Simulation summary

Crystal; Symmetry; System; Method; Isotropic ¹⁷O hyperfine coupling a [MHz]; Axial ¹⁷O hyperfine coupling b (A∥ = a + 2b) [MHz]; Quadrupole coupling eQVzz/h of ¹⁷O [MHz]; Net spin on the atom (in its Voronoi cell) [electrons]
monoclinic hafnium dioxide; P2_1/c; complex formed by Cu in an interstitial position and a substitutional Lu impurity at the Hf site, charge +1, spin 1/2, about C1 symmetry, nucleus: O with 1 Cu at 1.92 Å and 3 Hf at 2.14 to 2.21 Å, 1.92 Å from the atom with the most spin; PBEsol on HSE06 geometries; -34.5; -18.7; -3.57; 0.112